{"formula": "HfO2/SiO2 bilayer on (110) silicon", "case": "O atom (bonded to 3 Hf at 2.01 to 2.15 Å; 1.7 Å from the defect's centre; 0.8 Å into the amorphous HfO2 from the SiO2/HfO2 interface nearest the channel's upper face) at an O vacancy (charge +2; 0.6 Å into the amorphous SiO2 from the SiO2/HfO2 interface nearest the channel's upper face) in a stack", "xc": "r2SCAN ΔSCF on HSE06 geometries", "remark": "atoms' shifts narrowly missed their lab check; one small model of the interface; includes a wider rearrangement of the stack; a final state kept from drawing electrons into an empty level; includes this model's interface dipole", "core-level O 1s binding-energy shift (relative to the mean line inside the amorphous SiO2 on the channel's upper face without the defect) [eV]": -0.67}
{"formula": "glassy InGaZnO4", "case": "O atom (neighbours Ga at 1.85 Å (which has 3 O), Ga at 1.86 Å (6 O), Zn at 1.99 Å (4 O); 3.16 Å from the defect) at an O vacancy holding one H (charge -1; as H on metal; the missing O was bonded to 2 Ga and 1 Zn; nearest metals Ga at 1.5 Å, Ga at 1.5 Å, Zn at 2.0 Å, Zn at 3.8 Å and In at 3.8 Å)", "xc": "r2SCAN ΔSCF", "remark": "not checked against measurements; a learned potential made the glass; metals trap two of the electrons, and in HSE06 such forms are almost never as stable as charge +1; without the cell's charged background, about 0.2 eV higher per unit of positive charge", "core-level O 1s binding-energy shift (relative to its element's mean in the defect-free film) [eV]": -0.35}
{"formula": "amorphous In-Ga-Zn oxide (In:Ga:Zn = 3:1:1)", "case": "O atom (neighbours Ga at 1.85 Å (which has 4 O), In at 2.07 Å (6 O), In at 2.14 Å (6 O)), defect-free, quenched sample 5", "xc": "LAK ΔSCF on r2SCAN geometries", "remark": "not checked against measurements; a learned potential made the glass", "core-level O 1s binding-energy shift (relative to its element's mean in the defect-free film) [eV]": 0.33}
{"formula": "bare monoclinic HfO2(001)", "case": "O atom (in C5HF6O2; bonded to C, and to Hf of the surface) of reacted hexafluoroacetylacetone (enol) (split into C5HF6O2 (on Hf and O) and H (on O)), coverage 0.95 per nm²", "xc": "HSE06 ΔSCF on r2SCAN+rVV10 geometries", "remark": "not checked against measurements; the surface is metastable, as it has a lower form; other products may be lower", "core-level O 1s binding-energy shift (relative to O bonded to C in gaseous Hhfac) [eV]": -1.98}
{"formula": "bare m-ZrO2(-111) surface", "case": "O atom (bonded to C, and to Zr of the surface; O-C 1.19 Å, O-surface Zr 2.37 Å) of intact adsorbed CoCp(CO)2, adsorbate coverage of 0.75 per nm²", "xc": "r2SCAN ΔSCF on r2SCAN+rVV10 geometries", "remark": "not checked against measurements; less sure, as electrons probably drifted into a level that the hole pulls down", "core-level O 1s binding-energy shift (relative to O bonded to C in gaseous CoCp(CO)2) [eV]": -1.00, "final-state (screening) part of the O 1s shift (relative to O bonded to C in gaseous CoCp(CO)2) [eV]": -1.42}
{"formula": "hydroxylated α-cristobalite SiO2(101) (single silanols, 4.9 OH/nm²)", "case": "O atom (in C5H5FeO3; bonded to 2 O) of the adsorbed product of the step O-Fe(C5H5)* + O3 → O-Fe(C5H5O3)* (earlier: FeCp2 binds at O-H and loses Cp as CpH), adsorbate coverage of 0.61 per nm²", "xc": "HSE06 ΔSCF on r2SCAN+rVV10 geometries", "remark": "not checked against measurements; the product may have lower forms; less sure, as electrons probably drifted into a level that the hole pulls down", "core-level O 1s binding-energy shift (relative to O bonded to 2 O in gaseous O3) [eV]": -7.10}
{"formula": "amorphous In-Ga-Zn-O (In:Ga:Zn = 2:3:1)", "case": "O atom (neighbours Ga at 1.91 Å (which has 3 O), Ga at 1.99 Å (5 O), Zn at 2.02 Å (4 O), In at 2.29 Å (5 O); 2.67 Å from the defect) at an O vacancy holding one H (charge -1; as H on metal; the missing O was bonded to 2 In, 1 Ga and 1 Zn; nearest metals In at 2.1 Å, Zn at 2.1 Å, Ga at 2.3 Å, In at 2.9 Å and Ga at 3.4 Å)", "xc": "LAK ΔSCF on r2SCAN geometries", "remark": "not checked against measurements; a learned potential made the glass; it may ionize in a larger cell; metals trap two of the electrons, and in HSE06 such forms are almost never as stable as charge +1; without the cell's charged background, about 0.2 eV higher per unit of positive charge", "core-level O 1s binding-energy shift (relative to its element's mean in the defect-free film) [eV]": -0.26}
{"formula": "amorphous oxide of In and Ga in the atomic ratio 2:1", "case": "O atom (neighbours In at 2.08 Å (which has 4 O), In at 2.23 Å (5 O), In at 2.24 Å (6 O); 3.19 Å from the defect) at interstitial H (charge -1; as H on metal; nearest metals In at 1.8 Å, In at 2.0 Å, In at 2.1 Å, Ga at 3.2 Å and In at 3.5 Å)", "xc": "HSE06 ΔSCF on r2SCAN geometries", "remark": "not checked against measurements; a learned potential made the glass; usually not the lowest form at this charge; without the cell's charged background, about 0.2 eV higher per unit of positive charge", "core-level O 1s binding-energy shift (relative to its element's mean in the defect-free film) [eV]": -0.08}
{"formula": "amorphous In-Ga oxide (In:Ga = 1:2)", "case": "O atom (neighbours Ga at 1.81 Å (which has 4 O), Ga at 1.87 Å (4 O), In at 2.17 Å (4 O); 2.36 Å from the defect) at interstitial H (charge -1; as H on metal; nearest metals Ga at 1.8 Å, In at 2.0 Å, In at 2.7 Å, Ga at 3.2 Å and In at 3.4 Å)", "xc": "LAK ΔSCF on r2SCAN geometries", "remark": "not checked against measurements; a learned potential made the glass; usually not the lowest form at this charge; without the cell's charged background, about 0.2 eV higher per unit of positive charge", "core-level O 1s binding-energy shift (relative to its element's mean in the defect-free film) [eV]": 0.14}
{"formula": "amorphous In-Ga-Zn-O (In:Ga:Zn = 1:3:6)", "case": "O atom (neighbours Ga at 1.87 Å (which has 4 O), Zn at 1.99 Å (4 O), Zn at 2.02 Å (4 O), Zn at 2.26 Å (3 O); 3.45 Å from the defect) at an O vacancy (charge 0; the missing O was bonded to 4 Zn; nearest metals Zn at 1.6 Å, Zn at 1.8 Å, Zn at 1.8 Å, Zn at 2.9 Å and Zn at 3.1 Å)", "xc": "HSE06 ΔSCF on r2SCAN geometries", "remark": "not checked against measurements; a learned potential made the glass", "core-level O 1s binding-energy shift (relative to its element's mean in the defect-free film) [eV]": -0.01}
{"formula": "SiO2/Si0.75Ge0.25(001) strained to Si", "case": "added O atom (bonded to 1 H at 0.96 Å and 1 Si at 1.64 Å with an angle of 119°; 0.6 Å into the amorphous SiO2 from the interface) at a Si dangling bond (backed by two Si and one Ge, a model of the Pb1 centre) with added OH (charge 0; 0.2 Å into the amorphous SiO2 from the interface) in a stack", "xc": "HSE06 ΔSCF", "remark": "atoms' shifts narrowly missed their lab check; one small model of the interface; the alloy is an ordered stand-in", "core-level O 1s binding-energy shift (relative to the mean line inside the amorphous SiO2 without the defect) [eV]": -1.52}
{"formula": "Si2N2O on (001) silicon", "case": "O atom (bonded to 3 Si at 1.77 to 1.87 Å; 0.7 Å from the defect's centre; 3.2 Å into the amorphous Si2N2O from the interface) at an N vacancy (charge +1; 2.7 Å into the amorphous Si2N2O from the interface) in a stack", "xc": "HSE06 ΔSCF", "remark": "atoms' shifts narrowly missed their lab check; one small model of the interface; atoms move off their sites", "core-level O 1s binding-energy shift (relative to the mean line inside the amorphous Si2N2O without the defect) [eV]": 2.00}